Ca₆Sn₂O (space group P3̄m1, no. 164)
functional: HISS+SOC
remark: doubtful
calculated max. energy gap near EF: 0.320 eV
calculated gap between the highest occupied and lowest unoccupied levels: 0.320 eV

BaAsP₂ (space group P1̄, no. 2)
functional: r²SCAN
bulk modulus: 43 GPa

Co₃CuAl₂ (space group P4mm, no. 99), neutral vacancy on the Al sublattice (V_Al) (next to 4 Al, 6 Co and 4 Cu), 24-atom host supercell
functional: AM05
remark: doubtful
total spin moment per cell: 10.08 μ_B

Sr2ScAu4Ga3 (space group P-4m2), neutral Au-on-Ga antisite (5-fold site), 30-atom cell, from the pure elements
functional: PBEsol
ΔEf: 0.47 eV